Simulation summary

amorphous Ga2O3, Ga atom (bonded to 4 O; 3.91 Å from the defect) at an O vacancy holding one H (charge +1; as H on metal; the missing O was bonded to 3 Ga; nearest metals Ga at 1.7 Å, Ga at 1.9 Å, Ga at 2.1 Å, Ga at 3.3 Å and Ga at 3.4 Å) | r²SCAN (remark: not checked against measurements; a learned potential made the glass; without the cell's charged background, about 0.2 eV higher per unit of positive charge; with the core hole its sign may differ) | initial-state Ga 1s binding-energy shift (relative to its element's mean in the defect-free film) 0.05 eV | initial-state Ga 1s binding-energy shift (relative to the same atom without the defect) 0.05 eV
slab model of the antipolar orthorhombic Pbca Hf0.5Zr0.5O2 (001) surface (free-standing, 4 cation layers), indices in the a, b, c = 10.0, 5.2, 5.1 Å setting, Hf/Zr alternating plane by plane, adsorbate-free | r2SCAN+rVV10 (remark: this method missed its lab check) | change from the bulk in the spacing between cation layers 1 and 2 (counted from the surface, mean of both faces) -2.0 % | change from the bulk in the spacing between cation layers 2 and 3 (counted from the surface, mean of both faces) 0.3 %
ZnInGaO4 (space group R3m), substitutional tin impurity at the indium site (Sn(In)), ordered structure, +1 charge state, defect concentration 1×10²⁰ cm⁻³, 300 K, RTA, electron-phonon scattering neglected | HSE06 (partly with r2SCAN force constants) + T-matrix and Boltzmann transport (remark: the same calculation in r2SCAN missed its lab check on dopants that give free carriers; the defect's scattering is probably a little low; the real, disordered material conducts heat much less well) | phonon frequency (below which 50% of the heat is carried) 1.8 THz | phonon mean free path (below which 50% of the heat is carried) 180 nm
TiN (100), bare, tetrakis(dimethylamido)zirconium adsorbed on a full inhibitor layer of acetylacetone (enol) (bound by Hacac → C5H7O2* + ½ H2; 3.4 per nm²), slab cell with a surface area of 1.78 nm² | rev-vdW-DF2//r2SCAN+rVV10 (remark: not checked against measurements; its electronic state is in doubt) | molecular adsorption energy (negative if bound) -0.60 eV
sapphire (Al2O3), complex formed by a substitutional nitrogen impurity at the oxygen site and a substitutional carbon impurity at the oxygen site (N(O)–C(O)), charge 0, spin 1/2, about C1 symmetry, nucleus: Al with 5 O at 1.84 to 2.01 Å and 1 N at 1.92 Å, 2.81 Å from the atom with the most spin | DD-PBE0 on HSE06 geometries (remark: the isotropic part lacks core polarization) | isotropic ²⁷Al hyperfine coupling a 60.9 MHz | axial ²⁷Al hyperfine coupling b (A∥ = a + 2b) 3.80 MHz
H/Si(001)-(2×1) with ε∥ = +1.5%, reaction H* + H* → H2(g) (recombinative desorption; both atoms leave one Si atom) with both atoms from the first of two neighbouring top atoms that aren't dimerised (SiH-H and SiH-H), lateral cell area of 2.44 nm² | rev-vdW-DF2//r2SCAN+rVV10 (remark: r2SCAN+rVV10 missed its lab check on barriers) | activation barrier 1.81 eV | reverse barrier (from the adsorbed products) 0.09 eV
L12 NbRu3 (space group Pm-3m) | r2SCAN + Boltzmann transport with electron-phonon scattering (remark: this method missed its lab check on Hall coefficients for a constant mean free path) | ordinary weak-field Hall coefficient at 295 K (negative if electron-like) 2.08 ×10⁻¹⁰ m³/C | phonon-limited Hall mobility at 295 K 16 cm²/(V s)
surface reaction NH3_ads → NH2_ads + H_ads on Mo(110) with 1.7 × 10¹⁴ cm⁻² of preadsorbed (CH3)3CN, lateral cell area: 1.75 nm² | r2SCAN+rVV10//rev-vdW-DF2 (remark: the same calculation in rev-vdW-DF2 missed its lab check on clean surfaces' barriers; any barrier to entering the layer is left out) | energy of the transition state relative to the gas-phase reactant -0.42 eV
wurtzite AlN, magnesium interstitial (Mg(i)), charge state +2 | HSE06 (partly with r2SCAN force constants) + T-matrix (remark: not checked against measurements; the defect's scattering is probably a little low; a weak resonance can come from the cell's size) | resonant phonon-scattering frequency 5.9 THz
gas-phase dissociative electron attachment e⁻ + AlCl2(OSiMe3) → AlCl(OSiMe3) + Cl⁻ | r2SCAN-D4//ωB97X-D3(BJ) (remark: not checked against measurements) | thermochemical threshold energy at 0 K 1.38 eV
the reactant complex of the gas-phase abstraction Al(CH3CH(CH3)O)(CH3)2 + CH3 → Al(CH3C(CH3)O)(CH3)2 + CH4, doublet | r2SCAN-D4//ωB97X-D3(BJ) (remark: not checked against measurements) | enthalpy at 298 K relative to the separated reactants -29.7 kJ/mol
Ru (space group P63/mmc), hydrogen diffusing interstitially, ∥ (001) plane, direction of lowest diffusivity, no quantum tunneling | r2SCAN+rVV10 + harmonic transition-state theory on rescaled r2SCAN geometries and vibrations (remark: the same calculation in r2SCAN missed its lab check on activation energies) | log10 of the diffusivity in m²/s (100 °C) -16.3 | log10 of the diffusivity in m²/s (400 °C) -11.7 | log10 of the diffusivity in m²/s (800 °C) -9.6 | activation energy of diffusion (Arrhenius slope at 400 °C) 0.76 eV | log10 of the diffusion prefactor D0 in m²/s (400 °C) -6.0
a-In–Ga–Zn–O with cation ratio In:Ga:Zn = 5:1:6, O atom (bonded to 2 In and 2 Zn; 3.66 Å from the defect) at an O vacancy (charge 0; the missing O was bonded to 2 In and 2 Zn; nearest metals Zn at 2.1 Å, In at 2.3 Å, Zn at 2.3 Å, In at 2.5 Å and Zn at 2.9 Å) | HSE06 on r2SCAN geometries (remark: such values missed their lab check; a learned potential made the glass; it may ionize in a larger cell) | quadrupole coupling C_Q of ¹⁷O 2.00 MHz
the reaction cyclo[CCH(O)CH2CH2CCHCH2CH]* + O* → cyclo[CCH(O)CH2CH2CCHCHCH]* + OH* on Rh(111) | rev-vdW-DF2 (remark: not checked against measurements) | reaction energy (each species adsorbed separately) -0.36 eV
amorphous indium-gallium oxide (1:5 In:Ga), In atom (neighbours O at 2.04, 2.05, 2.23, 2.28, 2.40 and 2.48 Å; nearest metal Ga at 3.27 Å; 5.2 Å from the defect) at an O vacancy (charge +1; the missing O was bonded to 1 In and 2 Ga; nearest metals In at 2.0 Å, Ga at 2.0 Å, Ga at 3.1 Å, Ga at 3.1 Å and Ga at 3.5 Å) | LAK on r2SCAN geometries (remark: not checked against measurements; a learned potential made the glass; the isotropic part lacks core polarization; this form is never the stable one in HSE06) | isotropic ¹¹⁵In hyperfine coupling 63.0 MHz | principal ¹¹⁵In hyperfine value (smallest in size) 60.9 MHz | principal ¹¹⁵In hyperfine value (middle in size) 61.2 MHz | principal ¹¹⁵In hyperfine value (largest in size) 66.9 MHz
CF3 on the (101) face of low-cristobalite SiO2 bearing 4.9 single silanol groups per nm², undissociated, 0.61 molecules/nm² | RPBE-D3//r2SCAN+rVV10 (remark: the same calculation in r2SCAN+rVV10 missed its lab check; at best metastable, as a reacted form is lower in r2SCAN+rVV10) | adsorption energy (negative if bound) -0.13 eV
bixbyite In2O3 (space group Ia-3), Br on O's site, in its lowest form at each charge | HSE (remark: not checked against measurements) | transition level above valence band (+3/+2) 0.32 eV | pressure coefficient of the transition level's height above the valence band (+3/+2) -19 meV/GPa | pressure coefficient of the transition level's depth below the conduction band (+3/+2) 56 meV/GPa
SiH2Br surface species on an MoSi2(112) slab (tetragonal, Si-terminated) | optB88-vdW//rev-vdW-DF2 (remark: the same calculation in rev-vdW-DF2 missed its lab check; some starts fell apart, so it may be short-lived) | formation energy (against SiH4(g), HBr(g) and H2(g)) -1.77 eV
monoclinic HfO2(001) hydroxylated to 7.6 bridged OH groups/nm², C atom (in C6H16HfN2; bonded to 3 H and N; one of 2 alike) of the adsorbed product of the step O-H* + O-Hf(NEtMe)3* → (O)2Hf(NEtMe)2* + HNEtMe (earlier: Hf(NEtMe)4 binds at O-H and loses NEtMe as HNEtMe), at a coverage of 0.95/nm² | r2SCAN ΔSCF on r2SCAN+rVV10 geometries (remark: not checked against measurements; the product may have lower forms) | core-level C 1s binding-energy shift (relative to C bonded to 3 H and N in gaseous Hf(NEtMe)4) -0.30 eV | initial-state part of the C 1s shift (relative to C bonded to 3 H and N in gaseous Hf(NEtMe)4) 0.73 eV | final-state (screening) part of the C 1s shift (relative to C bonded to 3 H and N in gaseous Hf(NEtMe)4) -1.03 eV
aqueous cleavage of the Si-O bond of Si(OH)3-OAl(OH)3⁻ (a cluster model of a silicate of Al) by HF2⁻, 3 additional explicit water molecules, 1 M etchant, associative mechanism | ωB97M-V/C-PCM//B3LYP-D4 (remark: this method missed its lab check; the change with temperature is unreliable; continuum solvation is poor at so high a charge; the metal has fewer neighbors than in many solids, so may react far more easily than its film; the metal may hold too few waters; forms with a further bridge, which can be much lower, were left out) | log10 of the Eyring rate per bond in s⁻¹ (80 °C, 1 mol/L of etchant) 2.2
gaseous BMe(PH3)⁻, doublet, anion of: methyl(phosphine)boron | ωB97X-D3(BJ) | B-C distance 1.617 Å | B-P distance 1.833 Å | C-B-P angle 115 degrees
loss of the acetylacetonate ligand from Al(CH3CH(CH2)CH3)(acac)* to give Al(CH3CH(CH2)CH3)* and acac* on Al/Ir-terminated IrAl(110), acac: acetylacetonate | harmonic transition-state theory on optB88-vdW//rev-vdW-DF2 (remark: the same calculation in rev-vdW-DF2 missed its lab check on barriers; the saddle has no imaginary mode on a rigid slab; the surface itself rearranges) | log10 of the forward rate constant in s⁻¹ (200 °C) -0.4 | log10 of the forward rate constant in s⁻¹ (300 °C) 2.0 | log10 of the forward rate constant in s⁻¹ (400 °C) 3.7 | log10 of the backward rate constant in s⁻¹ (300 °C, per site at unit coverages) 9.3
La-doped wurtzite Al0.67Sc0.33N with La on 8.33% of cation sites, (0001) layer biaxially strained by -1%, one quasi-random Al28Sc16La4N48 structure, one polar domain | r2SCAN+rVV10 (remark: this method missed its lab check) | piezoelectric constant d33,f of a clamped film (along its normal) 9.50 pm/V
the reaction CHNH2* → CNH2* + H* on Co(0001) | harmonic transition-state theory on optB88-vdW//rev-vdW-DF2 (remark: the same calculation in rev-vdW-DF2 missed its lab check on barriers; the program warned about an electronic state) | log10 of the forward rate constant in s⁻¹ (200 °C) 13.0 | log10 of the forward rate constant in s⁻¹ (300 °C) 13.1 | log10 of the forward rate constant in s⁻¹ (400 °C) 13.1 | log10 of the backward rate constant in s⁻¹ (300 °C, per site at unit coverages) 6.0